Calculated properties

With rev-vdW-DF2, we obtain for MoBr4 on the (110) surface of molybdenum precovered with 14.3 zinc atoms per nm² (1.12 nm² cell) (remark: this method missed its lab check on clean surfaces) an adsorption energy (negative if bound) of -2.35 eV. With r2SCAN + Landauer transport, we obtain for the Os2Al3-type Ru2Al3(110) / F (8 atoms/nm²) / Os2Al3-type Ru2Al3(110) stack (listed from the bottom up, close-packed rows parallel) (remark: this method missed its lab check on sharp joins of pure metals; an idealized interface; a lower structure may exist) a specific resistance of one spin channel alone (spin up) of 10.2 fΩ m² and a specific resistance of one spin channel alone (spin down) of 10.6 fΩ m². With LAK on r2SCAN geometries, we obtain for an In atom (neighbours O at 2.02, 2.11 and 2.21 Å; H at 1.75 Å; nearest metal In at 3.19 Å; 1.75 Å from the defect) at an O vacancy holding one H (charge -1; as H on metal; the missing O was bonded to 3 In and 1 Ga; nearest metals In at 2.2 Å, In at 2.2 Å, Ga at 2.6 Å, In at 2.9 Å and In at 3.0 Å) in amorphous multicomponent oxide with In, Ga and Zn cations in a mole ratio of 4:1:1 (remark: such values missed their lab check, which had only other elements; a learned potential made the glass; metals trap two of the electrons, and in HSE06 such forms are almost never as stable as charge +1; includes a lasting rearrangement of the glass) a quadrupole coupling C_Q of ¹¹⁵In of -382 MHz and a field-gradient asymmetry η of 0.77. With DFT-r2SCAN, we obtain for an In atom (bonded to 6 O; 3.96 Å from the defect) at interstitial H (charge +1; as a hydroxyl; nearest metals Zn at 2.2 Å, In at 2.6 Å, In at 2.7 Å, In at 2.8 Å and In at 2.9 Å) in amorphous multicomponent oxide with In, Ga and Zn cations in a mole ratio of 10:1:1 (remark: not checked against measurements; a learned potential made the glass; without the cell's charged background, about 0.2 eV higher per unit of positive charge; with the core hole its sign may differ) an initial-state In 1s binding-energy shift (relative to its element's mean in the defect-free film) of -0.76 eV and an initial-state In 1s binding-energy shift (relative to the same atom without the defect) of 0.03 eV. Calculations on the protonolysis reaction CuI(g) + CH3OH(g) → Cu(CH3O)(g) + HI(g) with CCSD(T)//ωB97X-D3(BJ) (remark: the same calculation in ωB97M-V missed its lab check on transition metals' reaction enthalpies) yield a reaction enthalpy at 298 K of 167.8 kJ/mol. Calculations on an isolated pair of neutral Y and Lu atoms (lowest electronic state found, positive if the Lu end is positive) with scalar-relativistic r2SCAN yield a dipole moment (0.8 Å apart) of -1.60 D, a dipole moment (0.9 Å apart) of -1.29 D, a dipole moment (1 Å apart) of 0.03 D, a dipole moment (1.1 Å apart) of -0.16 D, a dipole moment (1.2 Å apart) of -0.40 D and a dipole moment (1.3 Å apart) of -0.53 D. With HSE06 on r2SCAN+rVV10 geometries, we obtain for an unsupported 6-cation-layer (001) slab cleaved from ferroelectric o-HfO2 (Pca21) (polar axis c, at -1.5% biaxial strain, bare, faces named by its polarization as cut) (remark: not checked against measurements; the film left that phase as it relaxed, and what it became depends on the search) an excess energy per surface area (mean of both faces, relative to the equally strained crystal) of 1.337 J/m², an energy relative to the bulk monoclinic (P21/c) phase without strain of 452.2 meV per cation and a vacuum level at the polarization's positive face minus that at its negative face of 0.00 eV. With BEEF-vdW on rev-vdW-DF2 geometries, we obtain for an ordered monolayer of the alkyne C12H5F17 (Si-H* + R-C≡CH → Si-CH=CHR*, R = 1H,1H,2H,2H-perfluorodecyl) on Si(100)-(2×1), with one H on each dimer atom (2.26 molecules per nm², 2 per cell) (remark: this kind of calculation missed its lab check; such changes were mostly too negative) a change in work function on coating (the step in the vacuum level, with no band bending) of 0.52 eV. With optB88-vdW//rev-vdW-DF2, we obtain for the conversion of adsorbed H2O and adsorbed chlorine into adsorbed HCl and adsorbed OH on Cu(111) (remark: not checked against measurements) a reaction energy (each species adsorbed separately) of 1.10 eV. With HSE06 ΔSCF on r2SCAN+rVV10 geometries, we obtain for a surface Zn atom (bonded to 5 O; 1.1 Å below the adsorbate-free surface's top heavy atom; one of 2 alike) beside intact adsorbed aniline on hydroxylated w-ZnO(0001) with a bridging OH coverage of 5.6 nm⁻² (coverage 0.92 per nm²) (remark: the slab has an unscreened polarization field; the slab's own field lowers the top's lines by roughly 0.2 eV against the substrate's; its calibration, in a metal, may not carry over; a bond of the surface opens) a core-level Zn 2p3/2 binding energy (from the vacuum level of the adsorbate-free surface, calibrated to one measured line) of 1024.07 eV. Calculations on Mo on Ni's site in Ni (Fm-3m) with DFT-PBEsol (remark: the same calculation in RPBE missed its lab check) yield an isotropic principal value of the elastic dipole (positive if it expands the crystal) of 6.1 eV. Calculations on an O atom (neighbours Ga at 1.83 Å (which has 4 O), In at 2.18 Å (6 O), In at 2.21 Å (6 O); 3.71 Å from the defect) at an O vacancy holding one H (charge -1; as H on metal; the missing O was bonded to 1 In and 2 Ga; nearest metals Ga at 1.5 Å, Zn at 1.6 Å, Zn at 2.3 Å, Ga at 2.5 Å and Ga at 3.0 Å) in amorphous-phase InGaZnO4 with LAK on r2SCAN geometries (remark: such values missed their lab check; a learned potential made the glass; metals trap two of the electrons, and in HSE06 such forms are almost never as stable as charge +1) yield a quadrupole coupling C_Q of ¹⁷O of 4.43 MHz and a field-gradient asymmetry η of 0.38. Calculations on a Si monovacancy in OsSi (Pm-3m, No. 221) with RPBE (remark: the same calculation in r2SCAN missed its lab check on diffusion in compounds) yield an effective formation energy (stoichiometric crystal at 300 °C) of 0.97 eV. With DFT-PBEsol, we obtain for [1-210] symmetric tilt grain boundary with (10-12) boundary plane in hcp Re (remark: the same calculation in r2SCAN missed its lab check) a grain boundary energy of 0.707 J/m². With B2GP-PLYP-D3(BJ)//ωB97X-D3(BJ), we obtain for gaseous MoBr(CO) (name: bromo(carbonyl)molybdenum) (remark: not checked against measurements; spin-contaminated) a vertical electron affinity of 1.05 eV. Calculations on MoCl5 adsorbed on a full inhibitor layer of acetic acid (bound by AcOH + OH* → C2H3O2* + H2O; 4.1 per nm²) on a-TiO2 with a surface OH coverage of 4.1 per nm² (1.46 nm² cell) with transition-state theory on r2SCAN+rVV10 (remark: not checked against measurements; one patch of a glass that a learned potential made; with estimated vibrations) yield a Arrhenius activation energy of molecular desorption (400 °C) of 1.01 eV, a log10 of the prefactor of molecular desorption in s⁻¹ (400 °C) of 18.3, a log10 of the rate constant of molecular desorption in s⁻¹ (250 °C) of 8.6, a log10 of the rate constant of molecular desorption in s⁻¹ (400 °C) of 10.8 and a log10 of the rate constant of molecular desorption in s⁻¹ (550 °C) of 12.2. Calculations on a surface Mg atom (bonded to 5 O, and to N of the adsorbate; level with the adsorbate-free surface's top heavy atom) beside reacted trisilylamine (rearranged) on clean MgO(100) surface (coverage 0.71 per nm²) with HSE06 ΔSCF on r2SCAN+rVV10 geometries (remark: its lab check passed, but had no case like this; its calibration, in a metal, may not carry over; other products may be lower) yield a core-level Mg 2p3/2 binding energy (from the vacuum level of the adsorbate-free surface, calibrated to one measured line) of 53.49 eV. Calculations on BaPd2As2 (I4/mmm, No. 139) (r2SCAN structure) with DFT-HSE06 yield a product ρλ of resistivity and mean free path (constant mean free path, along a) of 14.4 ×10⁻¹⁶ Ω m², a product ρλ of resistivity and mean free path (constant mean free path, along c) of 40.1 ×10⁻¹⁶ Ω m² and a product ρλ of resistivity and mean free path (constant mean free path, from the conductivity's mean over directions) of 18.3 ×10⁻¹⁶ Ω m². With rev-vdW-DF2, we obtain for Cl on S's site in free-standing monolayer WS2 (2H) under 2% biaxial tension a most stable charge with Fermi level in mid gap of 1 e. With PBEsol on r2SCAN+rVV10 geometries, we obtain for Mg-doped rutile TiO2 with 1 Mg replacing Ti and 1 O vacancy per 8 formula units (lowest arrangement found, (101) film clamped to the lattice of SnO2, space group P1, the ideal rutile cell's axes) (remark: not checked against measurements; for one orientation of the dopants) a mean Born effective charge of O along a of -2.55 e, a mean Born effective charge of O along b of -2.53 e and a mean Born effective charge of O along c of -3.09 e. Calculations on gaseous OiPr (name: isopropoxyl radical) with ωB97M-V without VV10//ωB97X-D3(BJ) yield a dipole moment of 2.15 D. With HSE06 + Boltzmann transport with a constant relaxation time, we obtain for Pt3Ge (I4/mcm, No. 140) (r2SCAN structure) (remark: the same calculation in r2SCAN missed its lab check on Hall coefficients for a constant mean free path; the lattice has imaginary phonons at 295 K in one or more functionals) an ordinary weak-field Hall coefficient at 295 K (negative if electron-like) (field along a) of 10.3 ×10⁻¹⁰ m³/C, an ordinary weak-field Hall coefficient at 295 K (negative if electron-like) (field along c) of -48.8 ×10⁻¹⁰ m³/C and an ordinary weak-field Hall coefficient at 295 K (negative if electron-like) (averaged over directions) of -9.37 ×10⁻¹⁰ m³/C. Calculations on the gas-phase reaction AlCl3(CO) → AlCl3 + CO with CCSD(T)//PBE0-D3(BJ) yield a bond dissociation enthalpy at 298 K of 45.1 kJ/mol. Calculations on the reaction Ru(chd)(CO)3 → C9H7O3Ru* + H* (by C-H scission; Ru(chd)(CO)3 = tricarbonyl(1,3-cyclohexadiene)ruthenium) at a full inhibitor layer of 3-hexyne (bound by hexyne → C6H9* + ½ H2; 3.2 per nm²), less one molecule per cell, on bare Ru(0001) (1.57 nm² cell) with r2SCAN+rVV10 (remark: not checked against measurements; a product has no bond to the surface, and might desorb) yield a reaction energy (from the separated reactants to the adsorbed products) of 0.39 eV. Calculations on Mn on Mo's site in α-MoSi2 (I4/mmm) with DFT-PBEsol (remark: not checked against measurements) yield a relaxation volume of -5.0 Å³, a local moment on the solute of 0.0 μB, a change in the total moment from the defect of 0.0 μB, a slope of the formation energy with tensile biaxial strain in the (001) plane of 83 meV/% and a slope of the formation energy with tensile strain under uniaxial stress along [100] of 31 meV/%. Calculations on aqueous [MoO2(C4H4O5)(H2O)2] (octahedral, singlet, ligand bound by 1 alcohol O and 1 carboxyl O, protonated at carboxyl O; ligand, in any protonation state: L-malate) with ωB97M-V/SMD//B3LYP-D4 with 12 explicit outer waters yield a total intrinsic atomic orbital charge on the outer waters of 0.14 e. Calculations on the gas-phase reaction AsH3 + NH3 → AsH2(NH2) + H2 with transition-state theory on ωB97M-V//PBE0-D3(BJ) (remark: not checked against measurements; the barrier from the reactants' complex may be much higher) yield a log10 of the rate per molecule in s⁻¹ under 100 Pa of the co-reactant (200 °C) of -23.9, a log10 of the rate per molecule in s⁻¹ under 100 Pa of the co-reactant (300 °C) of -19.1 and a log10 of the rate per molecule in s⁻¹ under 100 Pa of the co-reactant (400 °C) of -15.8. With PBE0-D3(BJ)/SMD//B3LYP-D4, we obtain for the aqueous cleavage of the Si-Si bond of SiF-Si across the dimer of a nine-atom cage cut from Si(100) and capped with H (a cluster model of silicon) by water (3 further explicit waters, in pure water, direct path with no adduct) (remark: this method missed its lab check; a lower path may exist) a Gibbs energy barrier at 25 °C (largest rise from the reactants or any minimum reached first) of 86.4 kJ/mol and a log10 of the Eyring rate per bond in s⁻¹ (25 °C, in pure water) of -2.3. Calculations on the reaction Rh(CH3)F5* + H* → RhF5* + CH4* on Al/Rh-terminated RhAl(110) with rev-vdW-DF2 (remark: this method puts whole depositions too far uphill) yield a reaction energy (each species adsorbed separately) of -1.40 eV. Calculations on an In atom (bonded to 6 O; 2.82 Å from the defect) at an O vacancy holding two H (charge +2; as one H on metal and a hydroxyl; the missing O was bonded to 4 In; nearest metals In at 2.1 Å, In at 2.2 Å, In at 2.7 Å, In at 3.1 Å and In at 3.5 Å) in a-InZnO (In:Zn = 2:1) with DFT-r2SCAN (remark: such values missed their lab check, which had only other elements; a learned potential made the glass) yield a quadrupole coupling C_Q of ¹¹⁵In of -152 MHz and a field-gradient asymmetry η of 0.78. Calculations on the reaction Si-O + HF → Si-F + H-O of one molecule with one Si-O bond in low-density SiO2 glass (at one 1.63 Å bond picked for a low product, with the attacked Si bonded to 4 O, and the leaving O to 2 Si at an angle of 160° to the bond) with PBE0-D3(BJ) on r2SCAN+rVV10 geometries (remark: not checked against measurements; the glass is a bond-switching model) yield an energy of the molecule beside the bond before it reacts (relative to the free gas and the empty glass) of -0.38 eV. With B3LYP-D4/C-PCM, we obtain for the second intermediate in the aqueous cleavage of the Si-O bond of Si(CH3)(OH)2-OH (a cluster model of a low-k organosilicate) by H3PO4 (3 further explicit waters, etchant at 1 mol/L, associative path; at this point: adduct) a Si-O distance (bond to the leaving group) of 2.021 Å.